When the H-terminated Si(110) surface, one H atop each top Si atom, after Br substitution of 9.6 H nm⁻² (1.25 nm² surface cell) is calculated with HSE06//r2SCAN+rVV10 (remark: a rebuilt layer, which a real surface needn't reach; r2SCAN+rVV10 missed its lab check on level shifts), the shift of the vacuum level from the unmodified surface (against the potential deep in the slab) is 1.08 eV.
When HfO2 (amorphous, initially bare) after HCl adsorption to a surface coverage of 2.5 per square nanometer (1.20 nm² surface cell) is calculated with rev-vdW-DF2//r2SCAN+rVV10 (remark: a rebuilt layer, which a real surface needn't reach; one patch of a glass that a learned potential made), the shift of the vacuum level from the unmodified surface (against the potential deep in the slab) is -0.05 eV.
When SiO2(101) (α-cristobalite, 4.9 F/nm² termination + 3.7 adsorbed HF/nm²) (1.63 nm² surface cell) is calculated with RPBE//r2SCAN+rVV10 (remark: a rebuilt layer, which a real surface needn't reach), the shift of the vacuum level from the unmodified surface (against the potential deep in the slab) is 0.17 eV.